Task: estimate the DFT (PBEsol) result for a neutral v_C center (site 3 of 3) in ordered Hf0.6Ti0.4C (Immm) (30-atom supercell).
Answer: mean density of states in a window of roughly ±0.4 eV centred on EF 0.197 states/eV per atom

Task: estimate the WC result for a neutral v_Ta center (site 2 of 2) in Ta4InC2P (P-6m2) (32-atom supercell).
Answer: mean density of states in a window of roughly ±0.4 eV centred on EF 0.343 states/eV per atom

Q: What does r2SCAN+SOC give for a Bi_Ge center in TiMoSiGe (Pmm2) (1 in every 8 substituted)?
A: The mean density of states in a window of roughly ±0.4 eV centred on EF is 0.606 states/eV per atom.

Task: estimate the hybrid DFT (HSE06) result for Y2SnN (R-3m).
Answer: mean density of states in a window of roughly ±0.4 eV centred on EF 0.238 states/eV per atom

Q: What does DFT (r2SCAN) give for a B_C center (site 2 of 8) in MoSi7C8 (P3m1) (12.5% B-doped)?
A: The mean density of states in a window of roughly ±0.4 eV centred on EF is 0.153 states/eV per atom.

Q: What does DFT (PBEsol) give for a Pt_Ti center (3-fold site) in Ti8C5 (R-3m) (1 in every 16 substituted)?
A: The mean density of states in a window of roughly ±0.4 eV centred on EF is 0.528 states/eV per atom.

Q: What does AM05 give for Ga5AsNSb3 (Cm)?
A: The mean density of states in a window of roughly ±0.4 eV centred on EF is 0.101 states/eV per atom.

Task: estimate the hybrid DFT (HSE06) result for Cu substituting for Cr (8-fold site) in Cr3Au5 (Cmmm) (16.7% Cu) (remark: not the ground state).
Answer: mean density of states in a window of roughly ±0.4 eV centred on EF 0.287 states/eV per atom, spin polarization near the Fermi level 6.37 %, total spin moment ms of the cell 22.82 μ_B and maximum local spin moment 4.151 μ_B

Task: estimate the hybrid DFT (HSE06) result for a neutral H_i center in Y5SbBi4 (Immm) (30-atom supercell).
Answer: mean density of states in a window of roughly ±0.4 eV centred on EF 0.153 states/eV per atom

Q: What does rev-vdW-DF2 give for Nb3Mo5CN7 (Pm)?
A: The mean density of states in a window of roughly ±0.4 eV centred on EF is 0.307 states/eV per atom.

Q: What does rVV10 give for HfCo2Ga (P4/mmm) (remark: doubtful: the average over energy may be far from the value at the Fermi level itself, and can even change the other way)?
A: The mean density of states in a window of roughly ±0.4 eV centred on EF is 0.727 states/eV per atom.

Task: estimate the HSE06+D3(BJ) result for Mo3VS6Se2 (Cm).
Answer: mean density of states in a window of roughly ±0.4 eV centred on EF 0.216 states/eV per atom

Task: estimate the N12 result for Fe7Al (I4/mmm).
Answer: mean density of states in a window of roughly ±0.4 eV centred on EF 1.037 states/eV per atom, spin polarization near the Fermi level 9.28 % and maximum local spin moment 2.209 μ_B

Task: estimate the HISS result for a Si_Ga center (6-fold site) in Ca3Cu2Ga9 (Immm) (2.78% Si-doped) (remark: doubtful: the cell isn't fully relaxed).
Answer: mean density of states in a window of roughly ±0.4 eV centred on EF 0.192 states/eV per atom

Task: estimate the rev-vdW-DF2 result for Sc3HfPd4 (R-3m).
Answer: mean density of states in a window of roughly ±0.4 eV centred on EF 0.787 states/eV per atom

Task: estimate the r2SCAN+rVV10+SOC result for Ge substituting for Al (site 2 of 3) in TiCu6Al6 (C2/m) (1 in 12).
Answer: mean density of states in a window of roughly ±0.4 eV centred on EF 0.296 states/eV per atom

Q: What does DFT (r2SCAN) give for a Pb_In center in NbMn4In (F-43m) (1 in every 4 substituted) (remark: doubtful)?
A: The mean density of states in a window of roughly ±0.4 eV centred on EF is 0.721 states/eV per atom, the spin polarization near the Fermi level is -24.53 %, the total spin moment ms of the cell is 21.68 μ_B and the maximum local spin moment is 3.653 μ_B.

Q: What does MS1 give for a neutral v_Fe center in TaFe2Sn (Fm-3m) (32-atom supercell) (remark: not the ground state; doubtful: the cells may be in different spin or electronic states, so their differences needn't come from the stated change)?
A: The mean density of states in a window of roughly ±0.4 eV centred on EF is 0.694 states/eV per atom, the spin polarization near the Fermi level is -11.43 %, the total spin moment ms of the cell is 12 μ_B and the maximum local spin moment is 1.530 μ_B.

Q: What does r2SCAN-L give for Fe2Pd2Ni3Pt3 (P1)?
A: The mean density of states in a window of roughly ±0.4 eV centred on EF is 0.878 states/eV per atom, the spin polarization near the Fermi level is -51.55 % and the maximum local spin moment is 3.122 μ_B.

Q: What does DFT (r2SCAN) give for a F_O center in Ba2SrRuO6 (R-3) (1 in every 18 substituted) (remark: not the ground state)?
A: The mean density of states in a window of roughly ±0.4 eV centred on EF is 0.479 states/eV per atom, the spin polarization near the Fermi level is 43.91 %, the total spin moment ms of the cell is 4.702 μ_B and the maximum local spin moment is 1.646 μ_B.

Q: What does DFT-LDA give for Nb2Co3Ir3 (Fmmm)?
A: The mean density of states in a window of roughly ±0.4 eV centred on EF is 0.811 states/eV per atom.

Q: What does vdW-DF give for L12 titanium trialuminide?
A: The mean density of states in a window of roughly ±0.4 eV centred on EF is 0.557 states/eV per atom.

Q: What does MS-PBEl give for an Au_Cu center (next to 3 Co and 9 Cu) in CoCu (R-3m) (25% Au-doped)?
A: The mean density of states in a window of roughly ±0.4 eV centred on EF is 0.637 states/eV per atom, the spin polarization near the Fermi level is -53.34 %, the total spin moment ms of the cell is 7.084 μ_B and the maximum local spin moment is 1.864 μ_B.

Q: What does optB86b-vdW give for Cu2GeS3 (Imm2) (remark: doubtful: the average over energy may be far from the value at the Fermi level itself, and can even change the other way)?
A: The mean density of states in a window of roughly ±0.4 eV centred on EF is 0.131 states/eV per atom.

Q: What does r2SCAN+rVV10 give for MnCoNiSe3 (P21/m) (remark: doubtful)?
A: The mean density of states in a window of roughly ±0.4 eV centred on EF is 0.553 states/eV per atom, the spin polarization near the Fermi level is 30.64 % and the maximum local spin moment is 3.811 μ_B.

Task: estimate the BEEF-vdW result for Ta2Nb10Sn3As (Pmmm).
Answer: mean density of states in a window of roughly ±0.4 eV centred on EF 1.014 states/eV per atom

Task: estimate the r2SCAN+rVV10 result for a neutral v_B center (site 3 of 6) in B3N2As (P3m1) (48-atom supercell).
Answer: mean density of states in a window of roughly ±0.4 eV centred on EF 0.045 states/eV per atom

Q: What does DFT (PBEsol) give for a neutral Ag_Cu center (next to 6 Ag and 5 Cu) in Ag3Cu4 (P1) (35-atom supercell)?
A: The mean density of states in a window of roughly ±0.4 eV centred on EF is 0.287 states/eV per atom.

Task: estimate the rMGGAC result for a P_Se center in parkerite-type Rh3Bi2Se2 (25% P-doped).
Answer: mean density of states in a window of roughly ±0.4 eV centred on EF 0.469 states/eV per atom

Task: estimate the DFT (PBEsol) result for Ba2Pd6GaAs (R-3m).
Answer: mean density of states in a window of roughly ±0.4 eV centred on EF 0.355 states/eV per atom

Task: estimate the r2SCAN+rVV10 result for a neutral Pt vacancy in PtNi3 (I4/mmm) (32-atom cell).
Answer: mean density of states in a window of roughly ±0.4 eV centred on EF 1.049 states/eV per atom, spin polarization near the Fermi level -72.34 %, total spin moment ms of the cell 21.94 μ_B and maximum local spin moment 0.899 μ_B

Q: What does hybrid DFT (HSE06) give for a neutral v_Ge center in ScGeSe (P4/nmm) (24-atom supercell) (remark: doubtful)?
A: The mean density of states in a window of roughly ±0.4 eV centred on EF is 0.280 states/eV per atom.